Simulation summary

Task: estimate the DFT-r2SCAN result for the (010) surface of Cd2InSbTe2 (Imm2).
Answer: surface energy per unit area 0.2 J m⁻²

Task: estimate the DFT-r2SCAN result for cubic NaSbO3(111) surface (Fd-3m).
Answer: surface energy per unit area 1.3 J m⁻²

Task: estimate the DFT-r2SCAN result for ErFe4Si2(120) surface (Pnnm).
Answer: surface energy per unit area 2.0 J m⁻²

Q: What does DFT-r2SCAN give for wurtzite CdO(20-21) surface (P63mc) (remark: may be polar)?
A: The surface energy per unit area is 1.1 J m⁻².
In experiments on CdO (Fm-3m), the mean surface energy is 0.5 J/m² (rough surface enthalpy from heat of dissolution of powder, heat of solution calorimetry).

Q: What does DFT-r2SCAN give for the (001) surface of NaMnC (P4/nmm)?
A: The surface energy per unit area is 0.3 J m⁻².

Q: What does DFT-r2SCAN give for the (001) surface of LiLa3HfTiO9 (P-1)?
A: The surface energy per unit area is 1.2 J m⁻².

Task: estimate the r2SCAN+rVV10 result for KTlHg2Te4(211) surface (I-42m) (remark: perhaps lowered by a distortion).
Answer: surface energy per unit area 0.2 J m⁻²

Task: estimate the DFT-r2SCAN result for TcAs4(100) surface (P-1).
Answer: surface energy per unit area 0.9 J m⁻²

Task: estimate the r2SCAN+rVV10 result for BaCdSnTe4(111) surface (Ama2).
Answer: surface energy per unit area 0.4 J m⁻²

Q: What does DFT-r2SCAN give for CaCO3(10-11) surface (P63/mmc) (remark: may be polar)?
A: The surface energy per unit area is 1.1 J m⁻².
In experiments on CaCO3 (calcite, R-3c), the surface energy is 0.23 J/m² (single crystal, (10-11) face, cleavage rhombohedron plane).

Task: estimate the r2SCAN+rVV10 result for the (210) surface of MgTe (P42/mmc) (remark: perhaps lowered by a distortion).
Answer: surface energy per unit area 0.2 J m⁻²

Task: estimate the r2SCAN+U result for the (021) surface of CuNiO2 (Cmcm).
Answer: surface energy per unit area 1.1 J m⁻²

Task: estimate the r2SCAN+rVV10 result for Rh2WO6(100) surface (P42/mnm).
Answer: surface energy per unit area 1.9 J m⁻²

Q: What does DFT-r2SCAN give for the (211) surface of antiperovskite Rb3AuO (Pm-3m)?
A: The surface energy per unit area is 0.3 J m⁻².

Task: estimate the DFT-r2SCAN result for ZrTi3CrMn3Fe4(010) surface (Pm).
Answer: surface energy per unit area 2.2 J m⁻²

Task: estimate the r2SCAN+rVV10 result for SiO2(131) surface (Cmc21) (remark: may be polar).
Answer: surface energy per unit area 1.8 J m⁻²
As measured, SiO2 (amorphous) has a mean surface energy of 0.259 J/m² (296 K, surface enthalpy, dried precipitated silica gel, heat of solution calorimetry).

Task: estimate the DFT-r2SCAN result for Nb6BiSb(111) surface (Fmmm) (remark: perhaps lowered by a distortion).
Answer: surface energy per unit area 1.4 J m⁻²

Task: estimate the DFT-r2SCAN result for Be3B6C2(01-18) surface (R-3c) (remark: perhaps lowered by a distortion).
Answer: surface energy per unit area 0.2 J m⁻²

Task: estimate the DFT-r2SCAN result for Na5LiB6O12(123) surface (P1).
Answer: surface energy per unit area 0.6 J m⁻²

Q: What does DFT-r2SCAN give for Cu3Co2Se4(211) surface (P-42m)?
A: The surface energy per unit area is 0.4 J m⁻².

Task: estimate the DFT-r2SCAN result for RuSb2O6(001) surface (P42/mnm).
Answer: surface energy per unit area 0.7 J m⁻²

Task: estimate the DFT-r2SCAN result for the (-112) surface of Ca2Fe3IrSi4 (P1).
Answer: surface energy per unit area 1.4 J m⁻²

Task: estimate the DFT-r2SCAN result for D03 Ta3W(331) surface (Fm-3m).
Answer: surface energy per unit area 3.0 J m⁻²

Task: estimate the DFT-r2SCAN result for the (10-13) surface of Nd2NiHfAs2F4 (P3m1) (no spin).
Answer: surface energy per unit area 1.1 J m⁻²